Computed values

## monoclinic HfO₂ (space group P2₁/c), Cu in an interstitial position, net spin moment: 1 μB for charge 0, 0 μB for charge -1
r2SCAN + one-dimensional multiphonon theory with HSE06 coupling results
remark: one charge is never the lowest (negative U); such values missed their lab check badly, and real capture can be far faster
electron trapping cross-section at 300 K, direct multiphonon mechanism, trap charge 0 before capture: 2.1e-14 cm²